First-principles data

| Compound | Space group | Theory | Result |
|---|---|---|---|
| RbAg2IrCl6 | R-3 | r²SCAN+rVV10 | mean Bader charge on rubidium atoms 0.88 e; mean Bader charge on silver atoms 0.59 e; mean Bader charge on iridium atoms 1.07 e; mean Bader charge on chlorine atoms -0.52 e |
| Pd14InTe | P4/mmm | DFT-r2SCAN | mean Bader charge on palladium atoms -0.10 e; mean Bader charge on indium atoms 0.87 e; mean Bader charge on tellurium atoms 0.46 e |
| GaCdIBr4 | C2/m | r²SCAN+rVV10 | mean Bader charge on cadmium atoms 0.93 e; mean Bader charge on gallium atoms 1.40 e; mean Bader charge on iodine atoms -0.35 e; mean Bader charge on bromine atoms -0.50 e |
| ordered Mg0.5Zn0.5V2O5 | Amm2 | r²SCAN+U | mean Bader charge on magnesium atoms 1.77 e; mean Bader charge on zinc atoms 1.42 e; mean Bader charge on vanadium atoms 2.13 e; mean Bader charge on oxygen atoms -1.17 e |
| YCsAs2S7 | C2 | r²SCAN+rVV10 | mean Bader charge on cesium atoms 0.86 e; mean Bader charge on yttrium atoms 2.04 e; mean Bader charge on arsenic atoms 1.18 e; mean Bader charge on sulfur atoms -0.75 e |
| C11H9F3N4O2 | P-1 | r²SCAN+rVV10 | mean Bader charge on carbon atoms 0.38 e; mean Bader charge on hydrogen atoms 0.18 e; mean Bader charge on oxygen atoms -0.52 e; mean Bader charge on nitrogen atoms -0.68 e; mean Bader charge on fluorine atoms -0.67 e |
| Y2Ir3ZnGa4 | P-4m2 | DFT-r2SCAN | mean Bader charge on yttrium atoms 1.81 e; mean Bader charge on iridium atoms -1.59 e; mean Bader charge on zinc atoms 0.15 e; mean Bader charge on gallium atoms 0.25 e |
| In2Zn3Pt2 | P63/mmc | DFT-r2SCAN | mean Bader charge on platinum atoms -1.30 e; mean Bader charge on zinc atoms 0.39 e; mean Bader charge on indium atoms 0.72 e |
| AlPd2Ba | Pmmn | DFT-r2SCAN | mean Bader charge on barium atoms 1.26 e; mean Bader charge on palladium atoms -1.36 e; mean Bader charge on aluminum atoms 1.46 e |
| Co2TlRbBr6 | C2/c | r²SCAN+U+rVV10 | mean Bader charge on rubidium atoms 0.87 e; mean Bader charge on thallium atoms 0.67 e; mean Bader charge on cobalt atoms 1.09 e; mean Bader charge on bromine atoms -0.62 e |
| GaAl2(PO4)3 | C2 | DFT-r2SCAN | mean Bader charge on gallium atoms 2.08 e; mean Bader charge on aluminum atoms 2.60 e; mean Bader charge on phosphorus atoms 3.93 e; mean Bader charge on oxygen atoms -1.59 e |
| ZnCu5Si | Cmcm | DFT-r2SCAN | mean Bader charge on copper atoms -0.06 e; mean Bader charge on zinc atoms 0.25 e; mean Bader charge on silicon atoms 0.08 e |
| Ni2Co3Cr | C2/m | DFT-r2SCAN | mean Bader charge on chromium atoms 0.78 e; mean Bader charge on cobalt atoms -0.06 e; mean Bader charge on nickel atoms -0.29 e |
| Ba3Pd | Pnma | DFT-r2SCAN | mean Bader charge on barium atoms 0.63 e; mean Bader charge on palladium atoms -1.88 e |
| Au3Ag5S4 | P1 | DFT-r2SCAN | mean Bader charge on silver atoms 0.42 e; mean Bader charge on gold atoms 0.06 e; mean Bader charge on sulfur atoms -0.58 e |
| Ir3WTi4 | I4/mmm | DFT-r2SCAN | mean Bader charge on titanium atoms 1.48 e; mean Bader charge on tungsten atoms -0.76 e; mean Bader charge on iridium atoms -1.72 e |